formula, symmetry, functional, density ρ [g cm⁻³], mean nearest-neighbour distance [Å], lattice parameter a [Å], c [Å], ⟨d⟩ from the Nb site to its 6 NNs [Å]
Mo3 N5 Nb2, P-6m2, PBEsol, 8.850, 2.178, 2.885, 14.15, 2.201